First-principles data

IrSbTe (#198) was studied in DFT-r2SCAN, where its shear modulus equals 89 GPa and its Young's modulus equals 218 GPa. ordered In0.5Ga0.5S (#10) was studied in DFT-r2SCAN, where its shear modulus equals 15 GPa and its Young's modulus equals 38 GPa. Sm4MgNi2B6 (R-3m) was studied in DFT-r2SCAN, where its shear modulus equals 65.5 GPa and its Young's modulus equals 159 GPa. Within DFT-r2SCAN, zinc cobaltite (ZnCo2O4) (#227) is found to have a shear modulus of 92 GPa and a Young's modulus of 243 GPa. Within DFT-PBE, NaH2F3 (P21/m) is found to have a shear modulus of 5.5 GPa and a Young's modulus of 15 GPa. Within DFT-r2SCAN, rock-salt MgS (Fm-3m) is found to have a shear modulus of 57.5 GPa and a Young's modulus of 139 GPa. Within DFT-r2SCAN, W2Fe3Si (#194) (spin-restricted) is found to have a shear modulus of 132 GPa and a Young's modulus of 349 GPa. Within DFT-r2SCAN, VMnRuGe (#216) is found to have a shear modulus of 122 GPa and a Young's modulus of 316 GPa. Within DFT-r2SCAN, MnTc2N3 (#123) is found to have a shear modulus of 167 GPa and a Young's modulus of 420 GPa. Within r²SCAN+rVV10, TlCr2F7 (#12) is found to have a shear modulus of 26 GPa and a Young's modulus of 62 GPa. Within DFT-r2SCAN, MoRhSi (Pnma) (no spin) is found to have a shear modulus of 96 GPa and a Young's modulus of 256 GPa. antifluorite magnesium plumbide was studied in DFT-r2SCAN, where its shear modulus equals 33 GPa and its Young's modulus equals 78 GPa. In the lab, it shows a shear modulus of 28.4 GPa (Voigt average from measured stiffnesses) and a Young's modulus of 68.2 GPa.